* CsMoF₃ (cesium molybdenum fluoride) (space group Pm3̄m): DFT-PBEsol density ρ 5.413 g/cm^3, nearest-neighbor distance averaged over all atoms 2.405 Å, a 4.443 Å, average of the 6 shortest interatomic distances from the Mo site 2.221 Å
* Co-Fe-Pt compound CoFe₂Pt (space group P4/mmm): DFT-PBEsol (remark: not the ground state) density ρ 12.66 g/cm^3, nearest-neighbor distance averaged over all atoms 2.556 Å, a 3.672 Å, unit-cell parameter c 3.558 Å, average of the 12 shortest interatomic distances from the Co site 2.570 Å
* ScBiTi₂O₆ (scandium bismuth titanium oxide) (space group P4/mmm): DFT-PBEsol density ρ 6.404 g/cm^3, nearest-neighbor distance averaged over all atoms 2.085 Å, a 5.488 Å, unit-cell parameter c 3.837 Å, average of the 6 shortest interatomic distances from the Ti site 1.935 Å
* ZrC (zirconium carbide) (space group R3m): DFT-PBE density ρ 5.250 g/cm^3, nearest-neighbor distance averaged over all atoms 2.188 Å, a 3.671 Å, unit-cell parameter c 41.97 Å, average of the 4 shortest interatomic distances from the Zr site 2.202 Å; vs experimental value: ZrC (Fm-3m): density = 6730 kg/m³